| Crystal | Symmetry | Theory | Colour CIELAB (L*) | Colour CIELAB (a*) | Colour CIELAB (b*) | Colour CIELAB (C*) |
|---|---|---|---|---|---|---|
| orthorhombic Ga3 Rh1 Sc2 | Fmmm, no. 69 | r2SCAN meta-GGA | 78 | 1 | 4 | 4 |
| monoclinic P4 Ti1 W3 | Pm, no. 6 | r2SCAN meta-GGA | 76 | 2 | 5 | 6 |
| tetragonal Ru1 Ta3 | P4/mmm, no. 123 | r2SCAN meta-GGA | 79 | 1 | 2 | 2 |
| SiBiP | Cc | r2SCAN+rVV10 | 66 | 0.00 | -8 | 8 |